Calculated properties

Formula & Space group & Method & Average interlayer spacing [Å] \\
\hline
monoclinic PtTa$_2$Se$_6$ & C2/m & r2SCAN+D3(BJ) & 6.199 \\